Relaxed structures from a DFT study of Mg on Si's site next to vanadium (V, which isn't a vacancy) on Si's site in SiC (P63mc)

They can include metastable forms and reference structures, such as a clean host or a free molecule. Learned potentials proposed many of the starting structures, and made any amorphous part.

A periodic cell (C200MgSi198V, net moment 1 μB), relaxed in HSE06:
400
Lattice="15.3638 0 0 -7.6819 13.3055 0 0 0 20.1123" pbc="T T T"
Si 3.072 0.002 -0.001
Si 6.145 0.001 -0.001
Si 9.219 0.002 -0.001
Si -1.537 2.66 0.007
Si -3.073 10.645 -0.001
Si 0 10.645 -0.001
C 3.074 0.001 1.885
C 6.145 0 1.885
C 9.217 0.001 1.885
C 1.55 2.669 1.865
C 4.613 2.663 1.881
C 7.678 2.663 1.881
C 10.741 2.668 1.865
C 13.827 2.656 1.903
C 0.012 5.327 1.866
C 3.077 5.325 1.882
C 6.145 5.325 1.883
C 9.214 5.325 1.882
C 12.279 5.327 1.866
C -1.536 7.981 1.885
C 1.538 7.983 1.882
C 4.61 7.985 1.884
C 7.681 7.985 1.884
C 10.752 7.983 1.882
C -6.145 10.642 1.882
C -3.073 10.643 1.885
C 0 10.643 1.885
C 3.072 10.642 1.882
C 6.145 10.644 1.882
C 4.607 13.298 1.868
C 7.684 13.298 1.868
Si 0.032 1.766 2.516
Si 3.077 1.778 2.515
Si 6.145 1.776 2.513
Si 9.213 1.778 2.515
Si 12.259 1.766 2.516
Si 1.542 4.432 2.504
Si 4.611 4.435 2.512
Si 7.68 4.435 2.512
Si 10.749 4.432 2.504
Si -1.536 4.454 2.474
Si -3.076 7.095 2.507
Si 0.003 7.095 2.507
Si 3.075 7.097 2.511
Si 6.145 7.097 2.512
Si 9.216 7.097 2.511
Si -4.61 9.756 2.511
Si -1.536 9.756 2.513
Si 1.537 9.756 2.511
Si 4.61 9.759 2.511
Si 7.681 9.759 2.511
Si -6.145 12.417 2.51
Si -3.073 12.418 2.513
Si 0 12.418 2.513
Si 3.072 12.417 2.51
Si 6.145 12.423 2.503
C 0.174 1.696 4.333
C 12.116 1.696 4.333
C -1.536 4.674 4.323
C 3.115 1.776 4.408
C 6.145 1.772 4.405
C 9.176 1.776 4.408
C 1.55 4.431 4.401
C 4.615 4.436 4.405
C 7.676 4.436 4.405
C 10.741 4.431 4.401
C -3.083 7.109 4.403
C 0.01 7.109 4.403
C 3.078 7.096 4.405
C 6.145 7.097 4.405
C 9.213 7.096 4.405
C -4.606 9.751 4.404
C -1.537 9.752 4.406
C 1.533 9.751 4.404
C 4.61 9.757 4.406
C 7.681 9.757 4.406
C -6.127 12.389 4.403
C -3.069 12.412 4.405
C -0.004 12.412 4.405
C 3.054 12.388 4.403
C 6.145 12.425 4.4
Si 0.023 0.007 4.986
Si 3.08 0 5.02
Si 9.211 0 5.02
Si 12.267 0.007 4.986
Si 1.563 2.641 5.01
Si 10.728 2.641 5.01
Mg 13.827 2.616 5.013
Si 4.624 2.661 5.027
Si 7.666 2.661 5.027
Si 0.038 5.332 5.037
Si 3.081 5.321 5.025
Si 6.145 5.325 5.026
Si 9.21 5.321 5.025
Si 12.252 5.332 5.037
Si -1.536 7.98 5.027
Si 1.547 7.985 5.029
Si 4.612 7.984 5.026
Si 7.679 7.984 5.026
Si 10.744 7.985 5.029
Si -3.072 10.641 5.025
Si -0.001 10.641 5.025
Si 3.068 10.633 5.025
Si 9.223 10.633 5.025
Si 6.145 10.652 5.021
Si -1.537 13.304 5.024
C 1.55 2.664 6.914
C 4.616 2.663 6.916
C 7.675 2.663 6.916
C 10.741 2.664 6.914
C 0.005 5.313 6.921
C 3.077 5.323 6.914
C 6.145 5.324 6.915
C 9.214 5.323 6.914
C 12.286 5.313 6.921
C -1.536 7.975 6.914
C 1.537 7.98 6.915
C 4.61 7.984 6.914
C 7.681 7.984 6.914
C 10.754 7.98 6.915
C -6.142 10.638 6.915
C -3.072 10.64 6.913
C -0.001 10.64 6.913
C 3.069 10.638 6.915
C 6.145 10.645 6.913
C -7.636 13.294 6.901
C -4.599 13.304 6.912
C -1.537 13.303 6.912
C 1.526 13.304 6.912
C 4.563 13.294 6.901
C 13.827 2.655 7.15
Si 1.562 0.9 7.547
Si 4.615 0.889 7.542
Si 7.676 0.889 7.542
Si 10.729 0.9 7.547
V 13.827 0.884 7.545
Si 3.083 3.55 7.543
Si 6.145 3.551 7.546
Si 9.208 3.55 7.543
Si -1.536 6.202 7.546
Si 1.543 6.208 7.549
Si 4.611 6.21 7.543
Si 7.679 6.21 7.543
Si 10.748 6.208 7.549
Si -3.072 8.867 7.542
Si -0.001 8.867 7.542
Si 3.073 8.866 7.546
Si 6.145 8.869 7.542
Si 9.218 8.866 7.546
Si -4.606 11.53 7.542
Si -1.536 11.529 7.541
Si 1.533 11.53 7.542
Si 4.606 11.517 7.547
Si 7.685 11.517 7.547
Si 0.035 3.548 7.585
Si 12.256 3.548 7.585
C 1.544 0.89 9.44
C 4.612 0.888 9.435
C 7.679 0.888 9.435
C 10.747 0.89 9.44
C 3.078 3.55 9.437
C 9.213 3.55 9.437
C 6.145 3.551 9.438
C -1.536 6.206 9.44
C 1.54 6.212 9.439
C 4.61 6.211 9.436
C 7.681 6.211 9.436
C 10.751 6.212 9.439
C -3.073 8.869 9.435
C 0 8.869 9.435
C 3.073 8.869 9.437
C 6.145 8.871 9.434
C 9.218 8.869 9.437
C -4.608 11.531 9.435
C -1.536 11.531 9.434
C 1.535 11.531 9.435
C 4.606 11.527 9.436
C 7.685 11.527 9.436
C 13.827 0.886 9.476
C 0.021 3.562 9.468
C 12.27 3.562 9.468
Si 3.08 -0.001 10.059
Si 6.145 0 10.057
Si 9.211 -0.001 10.059
Si -1.537 2.683 10.054
Si 1.548 2.665 10.072
Si 4.612 2.662 10.058
Si 7.679 2.662 10.058
Si 10.743 2.665 10.072
Si -3.079 5.332 10.071
Si 0.006 5.332 10.071
Si 3.076 5.323 10.059
Si 6.145 5.324 10.058
Si 9.215 5.323 10.059
Si -4.61 7.985 10.059
Si -1.536 7.983 10.058
Si 1.537 7.985 10.059
Si 4.609 7.983 10.057
Si 7.681 7.983 10.057
Si -6.141 10.641 10.058
Si -3.071 10.644 10.056
Si -0.002 10.644 10.056
Si 3.068 10.641 10.058
Si 6.145 10.642 10.059
Si -7.662 13.295 10.06
Si 4.589 13.295 10.06
C 0.002 0.001 11.943
C 3.075 0 11.944
C 6.145 0 11.942
C 9.216 0 11.944
C 12.289 0.001 11.943
C -1.536 2.668 11.944
C 4.61 2.661 11.944
C 7.681 2.661 11.944
C 3.074 5.324 11.944
C 6.145 5.324 11.943
C 9.217 5.324 11.944
C -4.609 7.985 11.944
C -1.536 7.985 11.944
C 1.536 7.985 11.944
C 4.609 7.985 11.942
C 7.681 7.985 11.942
C -6.145 10.645 11.943
C -3.072 10.645 11.942
C -0.001 10.645 11.942
C 3.072 10.645 11.943
C 6.145 10.646 11.942
C 1.541 2.661 11.952
C 10.75 2.661 11.952
C -3.074 5.329 11.952
C 0.001 5.329 11.952
Si 0 1.778 12.572
Si 3.076 1.774 12.576
Si 6.145 1.774 12.572
Si 9.215 1.774 12.576
Si 12.291 1.778 12.572
Si -1.536 4.441 12.577
Si 1.538 4.438 12.576
Si 4.61 4.436 12.572
Si 7.681 4.436 12.572
Si 10.753 4.438 12.576
Si -3.073 7.101 12.577
Si 0 7.101 12.577
Si 3.073 7.098 12.572
Si 6.145 7.097 12.572
Si 9.218 7.098 12.572
Si -4.608 9.759 12.572
Si -1.536 9.759 12.572
Si 1.535 9.759 12.572
Si 4.608 9.758 12.571
Si 7.683 9.758 12.571
Si -6.142 12.419 12.573
Si -3.071 12.418 12.572
Si -0.002 12.418 12.572
Si 3.069 12.419 12.573
Si 6.145 12.419 12.571
C 0 1.775 14.462
C 3.074 1.774 14.465
C 6.145 1.774 14.462
C 9.217 1.774 14.465
C 12.291 1.775 14.462
C -1.536 4.438 14.466
C 1.537 4.437 14.465
C 4.61 4.436 14.462
C 7.681 4.436 14.462
C 10.754 4.437 14.465
C -3.073 7.1 14.466
C 0 7.1 14.466
C 3.073 7.098 14.462
C 6.145 7.098 14.462
C 9.218 7.098 14.462
C -4.609 9.759 14.462
C -1.537 9.759 14.463
C 1.536 9.759 14.462
C 4.609 9.759 14.461
C 7.682 9.759 14.461
C -6.145 12.42 14.463
C -3.072 12.419 14.463
C -0.001 12.419 14.463
C 3.072 12.42 14.463
C 6.145 12.42 14.46
Si 0 0.002 15.084
Si 3.074 0 15.085
Si 6.145 0.001 15.085
Si 9.217 0 15.085
Si 12.291 0.002 15.084
Si -1.536 2.663 15.084
Si 1.537 2.662 15.084
Si 4.61 2.662 15.084
Si 7.681 2.662 15.084
Si 10.754 2.662 15.084
Si -3.073 5.324 15.086
Si 0 5.324 15.086
Si 3.074 5.324 15.083
Si 6.145 5.323 15.084
Si 9.217 5.324 15.083
Si -4.61 7.986 15.085
Si -1.536 7.986 15.086
Si 1.537 7.986 15.085
Si 4.609 7.985 15.083
Si 7.682 7.985 15.083
Si -6.145 10.646 15.084
Si -3.073 10.645 15.085
Si 0 10.645 15.085
Si 3.072 10.646 15.084
Si 6.145 10.646 15.082
C 0 0.001 16.968
C 3.073 0 16.969
C 6.145 0.001 16.97
C 9.217 0 16.969
C 12.291 0.001 16.968
C -1.536 2.662 16.967
C 1.537 2.662 16.968
C 4.61 2.662 16.968
C 7.681 2.662 16.968
C 10.754 2.662 16.968
C -3.074 5.324 16.969
C 0.001 5.324 16.969
C 3.074 5.324 16.966
C 6.145 5.324 16.968
C 9.217 5.324 16.966
C -4.61 7.985 16.969
C -1.536 7.985 16.97
C 1.537 7.985 16.969
C 4.609 7.985 16.968
C 7.682 7.985 16.968
C -6.145 10.645 16.968
C -3.073 10.645 16.97
C 0 10.645 16.97
C 3.072 10.645 16.968
C 6.145 10.645 16.966
Si 1.537 0.888 17.597
Si 4.609 0.888 17.599
Si 7.682 0.888 17.599
Si 10.754 0.888 17.597
Si 13.827 0.889 17.598
Si -0.001 3.548 17.597
Si 6.145 3.55 17.597
Si 12.292 3.548 17.597
Si 3.075 3.55 17.595
Si 9.216 3.55 17.595
Si -1.536 6.211 17.596
Si 1.538 6.211 17.595
Si 4.61 6.211 17.597
Si 7.681 6.211 17.597
Si 10.752 6.211 17.595
Si -3.073 8.871 17.599
Si 0 8.871 17.599
Si 3.073 8.872 17.597
Si 6.145 8.872 17.597
Si 9.218 8.872 17.597
Si -4.609 11.532 17.599
Si -1.536 11.532 17.599
Si 1.536 11.532 17.599
Si 4.609 11.531 17.595
Si 7.682 11.531 17.595
C 1.538 0.888 19.486
C 4.609 0.888 19.489
C 7.681 0.888 19.489
C 10.753 0.888 19.486
C 13.827 0.888 19.488
C 0 3.547 19.487
C 12.291 3.547 19.487
C 3.077 3.552 19.482
C 6.145 3.55 19.487
C 9.214 3.552 19.482
C -1.536 6.21 19.486
C 1.541 6.212 19.483
C 4.61 6.212 19.488
C 7.68 6.212 19.488
C 10.75 6.212 19.483
C -3.073 8.87 19.49
C 0 8.87 19.49
C 3.073 8.871 19.488
C 6.145 8.871 19.488
C 9.218 8.871 19.488
C -4.609 11.532 19.49
C -1.536 11.532 19.491
C 1.536 11.532 19.49
C 4.609 11.529 19.483
C 7.682 11.529 19.483
Si 1.542 2.664 20.103
Si 4.61 2.663 20.109
Si 7.681 2.663 20.109
Si 10.749 2.664 20.103
Si 0.005 5.323 20.098
Si 3.076 5.323 20.108
Si 6.145 5.324 20.109
Si 9.215 5.323 20.108
Si 12.286 5.323 20.098
Si -1.536 7.982 20.11
Si 1.538 7.984 20.108
Si 4.61 7.985 20.11
Si 7.681 7.985 20.11
Si 10.753 7.984 20.108
Si -6.146 10.645 20.109
Si 3.073 10.645 20.109
Si 6.145 10.645 20.108
Si -7.681 13.303 20.105
Si 4.608 13.303 20.105

A periodic cell (C200MgSi198V, charge -1), relaxed in HSE06:
400
Lattice="15.3638 0 0 -7.6819 13.3055 0 0 0 20.1123" pbc="T T T"
Si -1.537 2.662 -0.001
Si 7.682 2.662 -0.001
Si 10.755 2.662 -0.001
Si -3.073 5.322 -0.002
Si 9.218 5.322 -0.002
C -0.001 0 1.883
C 3.073 0.001 1.883
C 6.146 0 1.883
C 9.219 0.001 1.883
C 12.29 0.001 1.883
C -1.537 2.662 1.885
C 1.536 2.662 1.883
C 4.609 2.662 1.883
C 7.683 2.662 1.885
C 10.755 2.662 1.885
C -3.073 5.322 1.885
C -0.001 5.323 1.883
C 3.073 5.324 1.881
C 6.146 5.323 1.883
C 9.218 5.322 1.885
C -4.609 7.981 1.884
C -1.536 7.982 1.883
C 1.536 7.984 1.883
C 4.609 7.984 1.883
C 7.682 7.982 1.883
C -6.146 10.645 1.884
C -3.072 10.645 1.884
C 0.001 10.644 1.881
C 3.073 10.645 1.883
C 6.144 10.644 1.881
Si -0.001 1.775 2.514
Si 3.073 1.775 2.513
Si 6.146 1.775 2.514
Si 9.218 1.775 2.515
Si 12.291 1.775 2.515
Si -1.536 4.435 2.515
Si 1.537 4.437 2.511
Si 4.609 4.437 2.511
Si 7.681 4.435 2.515
Si 10.755 4.435 2.515
Si -3.073 7.096 2.514
Si 0.001 7.096 2.513
Si 3.073 7.097 2.513
Si 6.145 7.096 2.513
Si 9.218 7.096 2.514
Si -4.609 9.755 2.507
Si -1.534 9.757 2.507
Si 1.537 9.757 2.512
Si 4.608 9.757 2.512
Si 7.679 9.757 2.507
Si -6.145 12.421 2.512
Si -3.073 12.421 2.512
Si 0.001 12.419 2.511
Si 3.073 12.419 2.513
Si 6.144 12.419 2.511
C -0.001 1.775 4.402
C 3.073 1.776 4.403
C 6.146 1.775 4.402
C 9.218 1.774 4.406
C 12.291 1.774 4.406
C -1.536 4.436 4.406
C 1.537 4.44 4.398
C 4.609 4.44 4.398
C 7.681 4.436 4.406
C 10.755 4.435 4.407
C -3.073 7.096 4.406
C 0.001 7.097 4.403
C 3.073 7.098 4.403
C 6.145 7.097 4.403
C 9.218 7.096 4.406
C -4.609 9.755 4.4
C -1.532 9.755 4.397
C 1.537 9.757 4.403
C 4.608 9.757 4.403
C 7.677 9.755 4.397
C -6.145 12.42 4.404
C -3.074 12.42 4.404
C 0.003 12.417 4.398
C 3.073 12.418 4.403
C 6.142 12.417 4.398
Si 3.073 0.004 5.039
Si 6.151 0 5.024
Si 9.219 0 5.028
Si 12.29 0 5.028
Si 15.358 0 5.024
Si -1.535 2.661 5.032
Si 1.536 2.668 5.025
Si 4.609 2.668 5.025
Si 7.68 2.661 5.032
Si 10.755 2.66 5.03
Si -3.072 5.321 5.03
Si 0.002 5.323 5.027
Si 3.073 5.324 5.027
Si 6.144 5.323 5.027
Si 9.217 5.321 5.03
Si -1.534 7.982 5.027
Si 1.537 7.984 5.027
Si 4.608 7.984 5.027
Si 7.68 7.982 5.027
Si 10.755 7.981 5.029
Si -3.069 10.644 5.002
Si 0.004 10.646 5.025
Si 3.073 10.645 5.026
Si 6.141 10.646 5.025
Si 9.214 10.644 5.002
C 9.222 0 6.91
C 12.288 0 6.91
C 3.073 0.052 6.938
C -1.536 2.662 6.915
C 1.532 2.681 6.894
C 4.613 2.681 6.894
C 7.681 2.662 6.915
C 10.755 2.661 6.914
C -3.072 5.321 6.914
C 0.001 5.326 6.91
C 3.073 5.327 6.91
C 6.145 5.326 6.91
C 9.217 5.321 6.914
C -1.531 7.977 6.911
C 1.537 7.984 6.912
C 4.608 7.984 6.912
C 7.676 7.977 6.911
C 10.755 7.978 6.917
C -3.021 10.611 6.892
C 0.009 10.644 6.91
C 3.073 10.643 6.911
C 6.136 10.644 6.91
C 9.166 10.611 6.892
C -1.524 13.303 6.895
C 7.669 13.303 6.895
Si 10.755 0.886 7.545
Si 3.073 3.547 7.542
Si 9.217 3.546 7.546
Si 12.292 3.546 7.546
Si -1.533 6.205 7.545
Si 1.537 6.209 7.544
Si 4.608 6.209 7.544
Si 7.678 6.205 7.545
Si 10.755 6.201 7.546
Si 0.003 8.87 7.545
Si 3.073 8.87 7.543
Si 6.142 8.87 7.545
V -4.609 11.493 7.523
Si -1.514 11.547 7.548
Si 1.541 11.534 7.544
Si 4.604 11.534 7.544
Si 7.659 11.547 7.548
Si 1.495 0.92 7.568
Si 4.65 0.92 7.568
Si 7.686 0.887 7.55
Si 13.823 0.887 7.55
Si 0.001 3.554 7.551
Si 6.144 3.554 7.551
Si -3.067 8.846 7.558
Si 9.212 8.846 7.558
C -4.609 11.307 9.311
C 7.723 0.884 9.438
C 10.755 0.888 9.435
C 13.787 0.884 9.438
C 1.356 0.99 9.367
C 4.789 0.99 9.367
C 3.073 3.549 9.431
C -0.017 3.585 9.438
C 6.162 3.585 9.438
C 9.221 3.55 9.435
C 12.288 3.55 9.435
C -1.537 6.211 9.435
C 1.537 6.213 9.435
C 4.608 6.213 9.435
C 7.682 6.211 9.435
C 10.755 6.206 9.435
C -3.053 8.838 9.44
C 9.198 8.838 9.44
C 0.003 8.87 9.436
C 3.073 8.871 9.434
C 6.142 8.87 9.436
C -1.527 11.535 9.432
C 1.541 11.531 9.435
C 4.604 11.531 9.435
C 7.672 11.535 9.432
Si -0.012 0.03 10.046
Mg 3.073 0.03 10.007
Si 6.157 0.03 10.046
Si 1.514 2.661 10.042
Si 4.631 2.661 10.043
Si -3.043 10.614 10.041
Si 9.189 10.614 10.041
Si 9.23 0.002 10.058
Si 12.279 0.002 10.058
Si -1.536 2.662 10.052
Si 7.681 2.662 10.052
Si 10.755 2.661 10.055
Si -3.072 5.321 10.056
Si -0.004 5.332 10.058
Si 3.073 5.314 10.053
Si 6.149 5.332 10.058
Si 9.217 5.321 10.056
Si -1.525 7.971 10.062
Si 1.539 7.983 10.056
Si 4.606 7.983 10.056
Si 7.671 7.971 10.062
Si 10.755 7.976 10.06
Si 0.004 10.647 10.057
Si 3.073 10.643 10.057
Si 6.141 10.647 10.057
C 6.148 0 11.943
C 15.361 0 11.943
C -1.537 2.661 11.942
C 1.536 2.662 11.942
C 4.609 2.662 11.942
C 7.682 2.661 11.942
C 10.755 2.661 11.942
C -3.072 5.323 11.943
C 0.001 5.326 11.946
C 3.073 5.322 11.942
C 6.145 5.326 11.946
C 9.218 5.323 11.943
C -4.609 7.983 11.944
C -1.533 7.982 11.946
C 1.537 7.984 11.943
C 4.608 7.984 11.943
C 7.678 7.982 11.946
C -6.146 10.647 11.931
C -3.073 10.647 11.931
C 0.002 10.645 11.943
C 3.073 10.644 11.944
C 6.144 10.645 11.943
C 1.54 13.304 11.946
C 4.605 13.304 11.946
C -4.609 13.297 12.103
Si 0.007 1.772 12.566
Si 3.073 1.752 12.577
Si 6.138 1.772 12.566
Si 9.216 1.774 12.568
Si 12.293 1.774 12.568
Si -1.534 4.434 12.568
Si 1.537 4.427 12.567
Si 4.608 4.427 12.567
Si 7.679 4.434 12.568
Si 10.755 4.435 12.569
Si -3.072 7.097 12.57
Si 0.002 7.095 12.574
Si 3.073 7.093 12.569
Si 6.143 7.095 12.574
Si 9.217 7.097 12.57
Si -4.609 9.765 12.562
Si -1.539 9.761 12.567
Si 1.536 9.758 12.571
Si 4.609 9.758 12.571
Si 7.684 9.761 12.567
Si -6.131 12.432 12.58
Si -3.088 12.432 12.58
Si -0.005 12.424 12.569
Si 3.073 12.419 12.574
Si 6.15 12.424 12.569
C 0.001 1.773 14.466
C 3.073 1.793 14.483
C 6.144 1.773 14.466
C 9.218 1.774 14.463
C 12.291 1.774 14.463
C -1.537 4.435 14.463
C 1.535 4.438 14.464
C 4.61 4.438 14.464
C 7.682 4.435 14.463
C 10.755 4.435 14.462
C -3.073 7.097 14.463
C 0.001 7.097 14.466
C 3.073 7.097 14.463
C 6.145 7.097 14.466
C 9.218 7.097 14.463
C -4.609 9.761 14.46
C -1.536 9.756 14.461
C 1.537 9.757 14.464
C 4.609 9.757 14.464
C 7.681 9.756 14.461
C -6.165 12.407 14.484
C -3.053 12.407 14.484
C 0.004 12.418 14.464
C 3.073 12.418 14.466
C 6.141 12.418 14.464
Si 3.073 -0.001 15.062
Si 9.218 0 15.082
Si 12.291 0 15.082
Si -1.533 2.659 15.081
Si 1.539 2.663 15.087
Si 4.607 2.663 15.087
Si 7.679 2.659 15.081
Si 10.755 2.661 15.081
Si -3.072 5.322 15.081
Si 0.001 5.322 15.082
Si 3.073 5.321 15.081
Si 6.144 5.322 15.082
Si 9.218 5.322 15.081
Si -4.609 7.987 15.08
Si -1.536 7.984 15.081
Si 1.537 7.983 15.083
Si 4.608 7.983 15.083
Si 7.681 7.984 15.081
Si -3.07 10.646 15.087
Si -0.001 10.646 15.081
Si 3.073 10.645 15.083
Si 6.146 10.646 15.081
Si 9.215 10.646 15.087
Si -1.535 13.303 15.088
Si 7.68 13.303 15.088
C 3.073 0 16.965
C 6.149 0.002 16.976
C 9.218 0.001 16.971
C 12.291 0.001 16.971
C 15.36 0.002 16.976
C -1.538 2.662 16.971
C 1.533 2.663 16.976
C 4.612 2.663 16.976
C 7.683 2.662 16.971
C 10.755 2.662 16.97
C -3.073 5.322 16.969
C -0.001 5.322 16.97
C 3.073 5.322 16.97
C 6.146 5.322 16.97
C 9.218 5.322 16.969
C -4.609 7.983 16.969
C -1.537 7.983 16.97
C 1.536 7.984 16.97
C 4.609 7.984 16.97
C 7.682 7.983 16.97
C -3.073 10.64 16.975
C 0 10.644 16.969
C 3.073 10.644 16.97
C 6.146 10.644 16.969
C 9.218 10.64 16.975
Si 1.538 0.886 17.595
Si 4.607 0.886 17.595
Si 7.682 0.888 17.599
Si 10.755 0.888 17.597
Si 13.827 0.888 17.599
Si -0.001 3.548 17.599
Si 3.073 3.547 17.598
Si 6.146 3.548 17.599
Si 9.218 3.548 17.597
Si 12.291 3.548 17.597
Si -1.537 6.209 17.596
Si 1.536 6.209 17.596
Si 4.609 6.209 17.596
Si 7.682 6.209 17.596
Si 10.755 6.209 17.596
Si -3.073 8.87 17.599
Si -0.001 8.871 17.596
Si 3.073 8.87 17.597
Si 6.146 8.871 17.596
Si 9.219 8.87 17.599
Si -4.609 11.534 17.595
Si -1.537 11.532 17.597
Si 1.536 11.532 17.596
Si 4.609 11.532 17.596
Si 7.683 11.532 17.597
C 1.536 0.887 19.49
C 4.609 0.887 19.49
C 7.683 0.888 19.492
C 10.755 0.888 19.49
C 13.826 0.888 19.492
C -0.002 3.549 19.492
C 3.073 3.549 19.491
C 6.147 3.549 19.492
C 9.219 3.549 19.49
C 12.29 3.549 19.49
C -1.537 6.209 19.489
C 1.536 6.21 19.489
C 4.61 6.21 19.489
C 7.682 6.209 19.489
C 10.755 6.209 19.489
C -3.073 8.869 19.492
C 0 8.87 19.489
C 3.073 8.871 19.489
C 6.146 8.87 19.489
C 9.218 8.869 19.492
C -4.609 11.532 19.49
C -1.536 11.531 19.49
C 1.536 11.532 19.489
C 4.609 11.532 19.489
C 7.681 11.531 19.49
Si 0 0.001 20.109
Si 3.073 0.001 20.109
Si 6.145 0.001 20.109
Si 9.219 0.001 20.11
Si 12.29 0.001 20.11
Si 1.536 2.661 20.11
Si 4.609 2.661 20.11
Si -0.001 5.322 20.11
Si 3.073 5.323 20.109
Si 6.146 5.322 20.11
Si -4.609 7.982 20.11
Si -1.537 7.982 20.109
Si 1.536 7.983 20.109
Si 4.609 7.983 20.109
Si 7.682 7.982 20.109
Si -6.145 10.645 20.108
Si -3.073 10.645 20.108
Si 0 10.645 20.108
Si 3.073 10.645 20.109
Si 6.145 10.645 20.108
